Simulation summary

DD-r2SCAN gives a nearest-neighbor Cu_i–Ca_Al pair in alpha-Al2O3 (R-3c, no. 167) (minimum-energy configuration at every charge state) (remark: the supercell may bias an open shell's anisotropy; not checked against measurements) a lowest principal value of the elastic dipole (positive if it expands the crystal) (charge +2, Fermi level at the valence band top) of 31.7 eV, a middle principal value of the elastic dipole (positive if it expands the crystal) (charge +2, Fermi level at the valence band top) of 33.7 eV and a highest principal value of the elastic dipole (positive if it expands the crystal) (charge +2, Fermi level at the valence band top) of 59.3 eV.
rev-vdW-DF2 gives HCOOH* dissociation into HCO* and OH* on O-precovered Ru(0001) (5.9 O/nm²) (1.02 nm² surface supercell) (remark: not checked against measurements) a reaction energy (each species adsorbed separately) of 0.06 eV.
r2SCAN+rVV10 gives MoO2Cl2 adsorbed on bare WC(0001), ending in W (coverage 1.14 per nm², intact) (remark: partly dissociated, with a bond stretched by over 18%; at best metastable, as a reacted form is lower in r2SCAN+rVV10) a net Bader charge on the adsorbate of -1.72 e and a work function change on adsorption of -0.29 eV.
rev-vdW-DF2 predicts that cyclo[CH(SiI)CHCHCHCH] adsorbed on Si/Ti-terminated C54-TiSi2(131) (axes a < b < c) has a Si-C bond length within the adsorbate of 1.94 Å and a longest C-C bond length within the adsorbate of 1.57 Å.
RPBE on rescaled r2SCAN geometries predicts that the P_i defect in MoSi2 (I4/mmm, no. 139) (at 1 bar P2, assuming no compound formation) (remark: not checked against measurements) has a log10 of the solubility in P atoms per host atom (100 °C) of -68.9, a log10 of the solubility in P atoms per host atom (400 °C) of -40.2 and a log10 of the solubility in P atoms per host atom (800 °C) of -26.8.
r2SCAN gives a nearest-neighbor Al_Si–Al_Si pair in HfSiO4 (I4_1/amd, no. 141) (minimum-energy configuration at every charge state) (remark: the pair may not be bound; not checked against measurements) a transition level above valence band (0/-2) of 0.29 eV, a pressure coefficient of the transition level's height above the valence band (0/-2) of 7 meV/GPa and a pressure coefficient of the transition level's depth below the conduction band (0/-2) of 17 meV/GPa.
PBEsol ΔSCF on HSE06 geometries gives an N atom (bonded to 1 Ge at 1.89 Å and 3 Ga at 1.91 to 1.98 Å; bonded to the added Ge; 1.6 Å into the GaN from the interface at the Ga face (0001) of GaN) at a Ga dangling bond (backed by three N) with Ge in place of the Ga (charge +1; spin moment 1 μB; 0.7 Å into the GaN from the interface at the Ga face (0001) of GaN) in a stack of SiO2 on polar-face GaN (remark: atoms' shifts narrowly missed their lab check; one small model of the interface; the mean of any spin-split line) a core-level N 1s binding-energy shift (relative to the mean line inside the GaN without the defect) of 0.45 eV.
HSE06 gives interstitial N near the interface of amorphous HfO2 on amorphous InGaZn4O7 (0.6 Å into the amorphous HfO2 from interface 2, bonded to 3 O at charge +5, bonded to 1 Hf + 1 In + 1 O + 1 Zn at charge -1) (remark: one site in one model; this method missed its lab check) an isotropic O-17 hyperfine coupling of the atom with the most spin (charge state 0) of -42.4 MHz.
LAK on r2SCAN geometries predicts that a Ga atom (bonded to 4 O; 3.03 Å from the defect) at an O vacancy (charge +2; the missing O was bonded to 2 Ga and 1 Zn; nearest metals Ga at 2.1 Å, Ga at 2.4 Å, Ga at 2.8 Å, Ga at 3.0 Å and Zn at 3.2 Å) in amorphous phase of In-Ga-Zn-O with 1:4:1 cation stoichiometry (remark: such values missed their lab check; a learned potential made the glass) has a quadrupole coupling C_Q of ⁷¹Ga of -32.3 MHz.
HSE06 predicts that a nearest-neighbor Li_i–Cd_Ga pair in GaN (charge +1, spin 1/2, about Cs symmetry, nucleus: Ga with 4 N at 1.94 Å, 1.94 Å from the atom with the most spin, mean of 2 alike) has a quadrupole coupling eQVzz/h of ⁶⁹Ga of 11.2 MHz, a field-gradient asymmetry η of 0.44, a net spin on the atom (in its Voronoi cell) of -0.006 electrons, a net s spin on the atom (in its PAW sphere) of -0.005 electrons, a net p spin on the atom (in its PAW sphere) of -0.009 electrons and a net d spin on the atom (in its PAW sphere) of 0.009 electrons.
RPBE//rev-vdW-DF2 predicts that the reaction Rh(EtCp)(cod)* → Rh(cyclo[CH2CH2CHCHCH2CHCHCH])(EtCp)* + H* on Rh(211) precovered with 1.1 (EtCp) per nm² (1.78 nm² cell, cod: 1,5-cyclooctadiene) has an energy of the transition state relative to the gas-phase reactant of 2.26 eV and an energy of the transition state less that on the clean surface, both relative to the gas of 1.44 eV.
HSE06 on r2SCAN geometries gives Al-site Cu at the 30° Sb-core Shockley partial in AlSb (F-43m, no. 216) (Burgers vector 1/6⟨112⟩, line along ⟨110⟩, glide plane (111), core structure: glide set, with its core atoms paired along the line, one defect per 17.5 Å of line) (remark: the same calculation in r2SCAN missed its lab check in Si; includes the potential of a charged line, which depends on the cell) a binding energy to the dislocation (positive if they attract, charge -2) of 0.62 eV and a binding energy to the dislocation (positive if they attract, charge -1) of 0.79 eV.